Simulation summary

We ran RPBE//r2SCAN+rVV10 on the etch step (*O)3SiH + HF(g) + H2O(g) → (*O)3SiF + H2(g) + H2O(g) (HF replacing H, with H2O as the proton's relay) on α-cristobalite SiO2(101) surface with 4.9 single silanols/nm² (1.63 nm² cell) (remark: r2SCAN+rVV10 missed its lab check on barriers) and found that its activation barrier (from the adsorbed state) is 1.70 eV, its transition-state energy (relative to the separated reactants) is 0.91 eV and its reverse barrier (from the adsorbed products) is 2.46 eV.

We ran r2SCAN+rVV10 on the reaction OH* + toluidine → C7H8N* + H2O (toluidine = p-toluidine) on amorphous HfO2 with 6.7 OH/nm² (1.19 nm² cell) (remark: this method missed its lab check on barriers; one patch of a glass that a learned potential made) and found that its activation barrier (from the adsorbed state) is 1.11 eV and its transition-state energy (relative to the separated reactants) is -0.44 eV.

When the ligand transfer F* + AlCl(CH3)2 → CH3* + AlFCl(CH3), which hands CH3 to a top Al atom (originally bonded to 6 F) on alpha-AlF3 (01-12), 6-fold coordinated site (1.92 nm² cell) is calculated with RPBE//r2SCAN+rVV10 (remark: r2SCAN+rVV10 missed its lab check on barriers; a higher saddle may lie on the way; a lower path may exist; the barrier may be largely the molecule's release from another site; the saddle may be that of another motion), the activation barrier (from the adsorbed state) is 1.45 eV, the transition-state energy (relative to the separated reactants) is 0.44 eV, the reverse barrier (from the adsorbed products) is 1.80 eV and the overall barrier (largest rise from any state to a later one, desorption included) is 1.53 eV.

We ran r2SCAN+rVV10 on the reaction MoO2Cl2 → MoO2Cl* + Cl* at a full inhibitor layer of pyridine (bound by pyridine → C5H4N* + ½ H2; 4.7 per nm²) on clean Cu(111) surface (1.48 nm² cell) (remark: not checked against measurements; the adsorbed precursor is ionized, so this holds only at about one per cell; the inhibitors move aside, over an unknown barrier) and found that its activation barrier (from the adsorbed state) is 1.63 eV.

We ran HSE06-D3(BJ)//r2SCAN+rVV10 with a ωB97M-V cluster correction on the reaction N-H* + SiI4 → N-SiI3* + HI (first ligand exchange) on β-Si3N4(0001) bearing 6.0 NH2 groups and 6.0 NH groups per nm² (1.50 nm² cell) (remark: r2SCAN+rVV10 missed its lab check on barriers; a lower path may exist) and found that its activation barrier (from the adsorbed state) is 0.94 eV, its transition-state energy (relative to the separated reactants) is 0.28 eV, its reverse barrier (from the adsorbed products) is 1.41 eV and its overall barrier (largest rise from any state to a later one, desorption included) is 0.94 eV.

We ran optB88-vdW//r2SCAN+rVV10 on the reaction [C2H3O2]* + MoCl5 → Cl* + [C2H3O2]MoCl4* at a full inhibitor layer of acetic acid (bound by AcOH → C2H3O2* + ½ H2; 7.6 per nm²) on bare Ru(0001) (1.57 nm² cell) (remark: not checked against measurements; the adsorbed precursor is ionized, so this holds only at about one per cell) and found that its activation barrier (from the adsorbed state) is 2.46 eV.

We ran rev-vdW-DF2//r2SCAN+rVV10 on the etch step (*Si)2(*SiH)SiCl + Cl2(g) → (*Si)2SiCl2 + *SiHCl (Cl2 breaking the Si-Si dimer bond) on Si(100)-(2×1):H with one H on each dimer atom (1.18 nm² cell) (remark: r2SCAN+rVV10 missed its lab check on barriers; a lower path may exist) and found that its activation barrier (from the adsorbed state) is 0.31 eV, its transition-state energy (relative to the separated reactants) is 0.03 eV, its reverse barrier is 3.16 eV and its overall barrier (largest rise from any state to a later one) is 0.31 eV.

When the reaction O-H* + (O)2TiCl2* → (O)3TiCl* + HCl (later ligand exchange; following O-H* + TiCl4 → O-TiCl3* + HCl and then O-H* + O-TiCl3* → (O)2TiCl2* + HCl; the grafted Ti is bonded to two O of the surface) on hydroxylated anatase TiO2(001), with 4.7 terminal OH per nm² (1.28 nm² cell) is calculated with r2SCAN+rVV10 (remark: this method missed its lab check on barriers; may be largely strain), the activation barrier is 1.04 eV and the reverse barrier (from an intermediate) is 0.52 eV.

When the reaction C6H4N3* + H* → benzotriazole at a full inhibitor layer of benzotriazole (bound by benzotriazole + OH* → C6H4N3* + H2O; 3.6 per nm²) on amorphous Al2O3 with 7.2 OH/nm² (1.11 nm² cell) is calculated with rev-vdW-DF2//r2SCAN+rVV10 (remark: r2SCAN+rVV10 missed its lab check on layers' densities and losses; one patch of a glass that a learned potential made; other bonds change too; the slab has a lower form), the activation barrier is 0.05 eV, the largest barrier from a minimum on the path itself is 0.10 eV, the reaction energy (to the adsorbed products) is -0.19 eV, the reaction energy (to the separated products) is 1.26 eV and the desorption energy of the gaseous product is 1.45 eV.

We ran r2SCAN+rVV10 on the reaction C3H9Si* + H2 → C3H10Si + H* at a full inhibitor layer of chlorotrimethylsilane (bound by SiMe3Cl → SiC3H9* + Cl*; 2.0 per nm²) on bare Mo(110) (1.54 nm² cell) (remark: this method missed its lab check on layers' densities and losses; a barrierless path may exist; the products lie above the transition state; the saddle covers only an earlier part of the step) and found that its activation barrier (from the adsorbed state) is 0.17 eV and its transition-state energy (relative to the separated reactants) is 0.08 eV.

When the reaction CH3* + H* → CH4(g) (recombinative desorption) at the two atoms of the upper terrace's last dimer (Ge-CH3 and Ge-H) on otherwise H-covered Si(001)-2×1 with rebonded SB steps (4.73 nm² cell) is calculated with HSE06-D3(BJ)//r2SCAN+rVV10 (remark: r2SCAN+rVV10 missed its lab check on barriers), the activation barrier is 2.41 eV and the reverse barrier (from the adsorbed products) is 1.50 eV.

When the reaction O-AlEt2* + H2O → O-AlEt(OH)* + C2H6 (co-reactant's ligand exchange; following O-H* + AlEt3 → O-AlEt2* + C2H6; the grafted Al is bonded to one O and one OH of the surface) on amorphous InGaZnO4 with 6.9 OH per nm² (1.16 nm² cell) is calculated with rev-vdW-DF2//r2SCAN+rVV10 (remark: r2SCAN+rVV10 missed its lab check on barriers; one patch of a glass that a learned potential made; the reference surface relaxed to a lower form), the activation barrier (from the adsorbed state) is 0.71 eV, the transition-state energy (relative to the separated reactants) is 0.02 eV and the reverse barrier (from the adsorbed products) is 1.03 eV.

When the reaction SiMe2(NMe2)2 → SiMe2(NMe2)* + NMe2* (SiMe2(NMe2)2 = bis(dimethylamino)dimethylsilane) on amorphous Ta2O5 with 4.7 OH/nm² (1.27 nm² cell) is calculated with ωB97M-V//r2SCAN+rVV10 (remark: r2SCAN+rVV10 missed its lab check on barriers; one patch of a glass that a learned potential made; the slab has a lower form), the activation barrier (from the adsorbed state) is 0.79 eV and the transition-state energy (relative to the separated reactants) is -0.53 eV.

We ran rev-vdW-DF2//r2SCAN+rVV10 on the reaction Si2H6(g) → SiH3* + SiH3* (dissociative adsorption) at the two atoms of one dimer (bare Si and bare Si) on hydrogen-covered Si(001)-(2×1) surface, apart from the reaction site, with one arsenic atom directly underneath that site (2.36 nm² cell) (remark: r2SCAN+rVV10 missed its lab check on barriers; a lower path may exist) and found that its activation barrier (from the adsorbed state) is 1.24 eV, its transition-state energy (relative to the separated reactants) is 0.80 eV, its reverse barrier is 2.49 eV and its overall barrier (largest rise from any state to a later one) is 1.24 eV.

When the reaction C4H9* → C4H8 + H* at a full inhibitor layer of butanethiol (bound by BuSH → C4H9* + S* + ½ H2; 2.7 per nm²) on clean W(110) surface (1.48 nm² cell) is calculated with RPBE//r2SCAN+rVV10 (remark: r2SCAN+rVV10 missed its lab check on layers' densities and losses), the activation barrier is 0.37 eV, the reaction energy (to the adsorbed products) is 0.15 eV, the reaction energy (to the separated products) is -0.12 eV and the desorption energy of the gaseous product is -0.27 eV.

We ran rev-vdW-DF2//r2SCAN+rVV10 on the etch step *PtF4 + *F → PtF5(g) (the Pt is an adatom, and takes F from the terrace) on Pt(111) with a terrace F coverage of 8.4 nm⁻² (1.07 nm² cell) (remark: not checked against measurements; a higher saddle may lie on the way; its electronic state is in doubt) and found that its activation barrier is 0.59 eV and its reverse barrier (from the adsorbed products) is 0.40 eV.